Mo3Ru2N in P4132 / r²SCAN / reflectance at 450 nm: 65 % / reflectance at 550 nm: 66 % / reflectance at 633 nm: 67 % / reflectance at 650 nm: 66 %
Ta4Nb3Rh in P4/mmm / r²SCAN / reflectance at 450 nm: 50 % / reflectance at 550 nm: 60 % / reflectance at 633 nm: 67 % / reflectance at 650 nm: 68 %
orthorhombic ZnMg2 in Pnma / r²SCAN / reflectance at 450 nm: 86 % / reflectance at 550 nm: 85 % / reflectance at 633 nm: 85 % / reflectance at 650 nm: 84 %
orthorhombic Sn2Cu4La3Ge2 in Immm / r²SCAN / reflectance at 450 nm: 50 % / reflectance at 550 nm: 48 % / reflectance at 633 nm: 49 % / reflectance at 650 nm: 49 %